{"formula": "a 6-atom Ni cluster on monolayer MoTe2", "case": "unreacted with the surface", "xc": "rev-vdW-DF2", "remark": "the same calculation in r2SCAN+rVV10 missed its lab check; an atom lies within the surface; rests on an intact structure that is metastable against reacting with the surface; the flat form isn't level", "energy of the non-flat (heaped or upright) geometry referenced to the flat-lying geometry [eV]": -0.91}
{"formula": "supported Re_4 cluster on bare AlN(10-10)", "case": "unreacted adsorbed state", "xc": "r2SCAN+rVV10", "remark": "this method missed its lab check", "energy of the non-flat (heaped or upright) geometry referenced to the flat-lying geometry [eV]": 0.97}
{"formula": "Fe_4 on F-terminated TiN(111), F filling every site of the next N layer", "case": "unreacted adsorbed state", "xc": "r2SCAN+rVV10", "remark": "this method missed its lab check; rests on an intact structure that is metastable against reacting with the surface; an idealized termination", "energy of the non-flat (heaped or upright) geometry referenced to the flat-lying geometry [eV]": -0.35}
{"formula": "supported Sn_5 cluster on bare RuO2(110)", "case": "unreacted adsorbed state", "xc": "RPBE", "remark": "the same calculation in r2SCAN+rVV10 missed its lab check; the slab's magnetism may be an artefact", "energy of the non-flat (heaped or upright) geometry referenced to the flat-lying geometry [eV]": 1.08}